Simulation summary

With r2SCAN, we obtain for tetragonal Al3MgLa (space group I4mm) (spin-orbit: if heavy) a logarithmic moment ω_log of the Eliashberg spectral function at the r2SCAN level, after any spin-orbit correction of 11.7 meV and a λ⟨ω²⟩ (r2SCAN, with any SOC correction) of 115 meV².
With PBEsol+U, on the structure from r²SCAN+U, of the electrons alone, at long wavelengths, we obtain for monoclinic W3InMn2Se8 (space group Cm) (remark: relaxed again into space group C2/m, with a volume 10% larger than its try's) a refractive index anisotropy (Δn) of 0.022 and a RI of 2.782.
Calculations on ScGa(BO3)2 (space group R-3) (temperature: 300) with HSE06 yield a lattice contribution to the thermal conductivity at 300 K, maximum over all directions (Boltzmann transport, HSE06) of 14.54 W/m-K, a HSE06-BTE average κ_lat at 300 K with no isotope scattering of 13.99 W/m-K, a 4ph share of the total scattering rate of heat-carrying phonons at 300 K (HSE06 phonon BTE) of 3.0 %, a cutoff MFP giving half of the total lattice thermal conductivity at 300 K by the BTE with the HSE06 hybrid functional of 37.6 nm, a κL along a at 300 K (HSE06, BTE) of 14.54 W/m-K and a HSE06-BTE κl ∥ b at 300 K of 14.54 W/m-K.
With r2SCAN, we obtain for tetragonal Ni2YB2C (space group I4/mmm) a formation energy from the elements of -0.56 eV atom⁻¹.